Calculated properties

crystal & space group & case & functional & remark & Seebeck coefficient at 300 K (doping 1e+18 per cm³) [μV/K] & Seebeck coefficient at 300 K (doping 1e+19 per cm³) [μV/K] & Seebeck coefficient at 300 K (doping 1e+20 per cm³) [μV/K] & Seebeck coefficient at 300 K (doping 1e+21 per cm³) [μV/K] \\
\hline
tetragonal SnZn$_{2}$GeAs$_{4}$ & I-4 & free holes & r2SCAN + spin-orbit coupling & The undoped crystal's own electrons and holes change the coefficient by 10 μV/K or more up to 10¹⁸ per cm³ at 600 K and up to 10¹⁹ at 900 K, and the second set's often at heavier doping and lower temperature too. Those values, of which some even have their sign reversed, hang on the gap, and on giving electrons and holes the same relaxation time. r2SCAN usually makes a gap too narrow. HSE06 gives these bands a gap of 0.82 eV & 435 & 245 & 101 & 40 \\